DFT results

Task: estimate the r²SCAN result for Ag2HgI4 (I-4, no. 82).
Answer: electronic dielectric permittivity εel (r2SCAN meta-GGA) 5.24

Task: estimate the r2SCAN+rVV10 result for CsEuGeS4 (P21).
Answer: average volume per atom 28.1 Å³ per atom

Task: estimate the r2SCAN+D4 result for Te18Cl2 (C2).
Answer: average volume per atom 34.4 Å³ per atom

Task: estimate the r²SCAN result for Ta2FeCo3Al2 (P-4m2).
Answer: computed band gap 0.00 eV